Calculated properties

r²SCAN run on Au2GaGe2 (space group Cmc21) finished: B0 = 83 GPa